Simulation summary

At the HSE06 level, an Al dopant on an Ag site in AgSn$_3$Zr$_5$ (No. 193) (site fraction 1/4) shows a N(E) within ~0.4 eV of E$_F$ of 0.545 states/eV per atom.
At the HSE06 level, ordered Hg$_{0.4}$Zn$_{0.6}$Se$_{0.4}$Te$_{0.6}$ (No. 160) shows a formation enthalpy of -0.52 eV/atom.
According to BLYP, Al$_2$CuNi (No. 225) has a N(E) within ~0.4 eV of E$_F$ of 0.230 states/eV per atom.
At the mBEEF level, the (1 1 0) face of AgSc$_4$Zn (No. 123) (film 9.2 angstroms in thickness) shows a WF of 3.26 eV.